formula & symmetry & system & theory & result \\
\hline
MoReSe4 & P-6m2 & - & r2SCAN meta-GGA & DOS near EF (about ±0.2 eV) 0.534 states/eV per atom \\
TiTa2V5C4 & P3m1 & -4.5% biaxial strain in the (0001) plane & DFT (PBE) & DOS near EF (about ±0.4 eV) 0.565 states/eV per atom; strain-induced change in total energy 82.71 meV per atom; average in-plane normal stress (+ tensile, − compressive) -26.62 GPa \\
tetragonal Li3Zn & I4/mmm & - & rSCAN & DOS near EF (about ±0.2 eV) 0.364 states/eV per atom; Fermi-surface average of vF 8.823 10⁵ m/s \\
trigonal Hf3W3Zr2C4 & P3m1 & - & SevenNet-l3i5 (machine-learned potential) & formation enthalpy -0.22 eV/atom \\